Experiment gives PbSe (Fm-3m) a band gap of 0.27 eV (cubic, 300 K). Calculations on rock-salt PbSe (Fm-3m) with GW (G0W0@LDA) yield a computed band-gap energy of 0.4 eV.

With PBE, we obtain for rhombohedral TiCuAl₂ (R3m, rhombohedral) a volume per atom of 15 A^3/atom.

Calculations on CdZnGeO4 (Imma) (+1% biaxial strain in the (010) plane) with PBEsol yield an energy relative to the unstrained structure of 1.586 meV atom⁻¹ and a direction-averaged in-plane stress σ_ip (positive for tension) of 2.355 GPa.

Calculations on rhombohedral CdHgS₂ (R3m, rhombohedral) with Stillinger-Weber (force field) yield a volume per atom of 25 A^3/atom.

Calculations on InNbCS (R3m) with PET-OMat-S (machine-learned potential) yield a volume per atom of 18 A^3/atom.

With SevenNet-l3i5 (machine-learned potential), we obtain for L12 ScGa₃ (lattice parameters set to ScAl₃ values) a longitudinal acoustic velocity (polycrystalline average) of 3.963 km/s, a shear sound speed (polycrystalline) of 1.812 km/s and an elastic Debye temperature θ_D of 234.4 K.

Calculations on rhombohedral LuIn₂GaO₆ (R3, rhombohedral) with PBE yield a compression modulus of 159 GPa.

With MACE-MPA-0 (machine-learned potential), we obtain for PdAu2Sn (F-43m) a C11 of 98.69 GPa, a C12 of 110.5 GPa and a C44 of 27.23 GPa.